According to r2SCAN, AcPt2Si2 in P4/nmm has an interband imaginary permittivity ε″ at 0.5 eV of 55, an interband imaginary permittivity ε″ at 0.75 eV of 41, an interband imaginary permittivity ε″ at 1 eV of 29, an interband imaginary permittivity ε″ at 1.25 eV of 21, an interband imaginary permittivity ε″ at 1.5 eV of 15 and an interband imaginary permittivity ε″ at 2 eV of 12.
According to r2SCAN, Y$_{2}$MgZrO (yttrium magnesium zirconium oxide) in P4/mmm has an interband imaginary permittivity ε″ at 0.5 eV of 21, an interband imaginary permittivity ε″ at 0.75 eV of 30, an interband imaginary permittivity ε″ at 1 eV of 22, an interband imaginary permittivity ε″ at 1.25 eV of 17, an interband imaginary permittivity ε″ at 1.5 eV of 19 and an interband imaginary permittivity ε″ at 2 eV of 16.
At the r2SCAN level, Cs$_{2}$Zn$_{3}$ScF$_{12}$ (cesium zinc scandium fluoride) in R$\bar{3}$m shows an interband imaginary permittivity ε″ at 0.5 eV of 8.1, an interband imaginary permittivity ε″ at 0.75 eV of 1.6, an interband imaginary permittivity ε″ at 1 eV of 0.13, an interband imaginary permittivity ε″ at 1.25 eV of 0.19, an interband imaginary permittivity ε″ at 1.5 eV of 0.40 and an interband imaginary permittivity ε″ at 2 eV of 0.57.
At the r2SCAN level, intermetallic Y$_{2}$TiPt$_{3}$Al$_{4}$ in P$\bar{4}$m2 shows an interband imaginary permittivity ε″ at 3 eV of 9.0 and an interband imaginary permittivity ε″ at 5 eV of 7.3.
At the r2SCAN level, Pr$_{2}$Ni$_{12}$P$_{7}$ (praseodymium nickel phosphide) in P$\bar{6}$ shows an interband imaginary permittivity ε″ at 0.5 eV of 92, an interband imaginary permittivity ε″ at 0.75 eV of 54, an interband imaginary permittivity ε″ at 1 eV of 42, an interband imaginary permittivity ε″ at 1.25 eV of 30, an interband imaginary permittivity ε″ at 1.5 eV of 20 and an interband imaginary permittivity ε″ at 2 eV of 14.
According to r2SCAN, NbAl in Cmmm has an interband imaginary permittivity ε″ at 0.5 eV of 79, an interband imaginary permittivity ε″ at 0.75 eV of 46, an interband imaginary permittivity ε″ at 1 eV of 29, an interband imaginary permittivity ε″ at 1.25 eV of 24, an interband imaginary permittivity ε″ at 1.5 eV of 20 and an interband imaginary permittivity ε″ at 2 eV of 17.
According to r2SCAN, Ti2AlSi3 in Amm2 has an interband imaginary permittivity ε″ at 0.5 eV of 47, an interband imaginary permittivity ε″ at 0.75 eV of 32, an interband imaginary permittivity ε″ at 1 eV of 23, an interband imaginary permittivity ε″ at 1.25 eV of 24, an interband imaginary permittivity ε″ at 1.5 eV of 21 and an interband imaginary permittivity ε″ at 2 eV of 22.
At the r2SCAN level, cobalt diarsenide in Pnnm shows an interband imaginary permittivity ε″ at 0.5 eV of 2.1, an interband imaginary permittivity ε″ at 0.75 eV of 0.57, an interband imaginary permittivity ε″ at 1 eV of 5.0, an interband imaginary permittivity ε″ at 1.25 eV of 10, an interband imaginary permittivity ε″ at 1.5 eV of 10 and an interband imaginary permittivity ε″ at 2 eV of 13.
At the r2SCAN level, La2YPt4Ga3 in P-4m2 shows an interband imaginary permittivity ε″ at 3 eV of 9.1 and an interband imaginary permittivity ε″ at 5 eV of 8.8.
At the r2SCAN level, Sc3Rh4Ge in P4/mmm shows an interband imaginary permittivity ε″ at 3 eV of 11 and an interband imaginary permittivity ε″ at 5 eV of 16.
According to r2SCAN, PdAu2Zn3 in P4/mmm has an interband imaginary permittivity ε″ at 3 eV of 8.5 and an interband imaginary permittivity ε″ at 5 eV of 4.5.
At the r2SCAN level, WPd4Cu in Pmmm shows an interband imaginary permittivity ε″ at 3 eV of 20 and an interband imaginary permittivity ε″ at 5 eV of 6.0.
According to r2SCAN, CaMgIn6 in P-6m2 has an interband imaginary permittivity ε″ at 0.5 eV of 167, an interband imaginary permittivity ε″ at 0.75 eV of 104, an interband imaginary permittivity ε″ at 1 eV of 69, an interband imaginary permittivity ε″ at 1.25 eV of 53, an interband imaginary permittivity ε″ at 1.5 eV of 30 and an interband imaginary permittivity ε″ at 2 eV of 15.
At the r2SCAN level, In2Ga2Ge in P4/mbm shows an interband imaginary permittivity ε″ at 0.5 eV of 275, an interband imaginary permittivity ε″ at 0.75 eV of 136, an interband imaginary permittivity ε″ at 1 eV of 73, an interband imaginary permittivity ε″ at 1.25 eV of 60, an interband imaginary permittivity ε″ at 1.5 eV of 45 and an interband imaginary permittivity ε″ at 2 eV of 23.
At the r2SCAN level, intermetallic Zr$_{2}$RuGa$_{3}$ in P6$_{3}$/mmc shows an interband imaginary permittivity ε″ at 0.5 eV of 43, an interband imaginary permittivity ε″ at 0.75 eV of 40, an interband imaginary permittivity ε″ at 1 eV of 37, an interband imaginary permittivity ε″ at 1.25 eV of 27, an interband imaginary permittivity ε″ at 1.5 eV of 25 and an interband imaginary permittivity ε″ at 2 eV of 21.
At the r2SCAN level, intermetallic Hf$_{2}$Rh$_{3}$In in P$\bar{3}$m1 shows an interband imaginary permittivity ε″ at 0.5 eV of 61, an interband imaginary permittivity ε″ at 0.75 eV of 31, an interband imaginary permittivity ε″ at 1 eV of 21, an interband imaginary permittivity ε″ at 1.25 eV of 13, an interband imaginary permittivity ε″ at 1.5 eV of 14 and an interband imaginary permittivity ε″ at 2 eV of 10.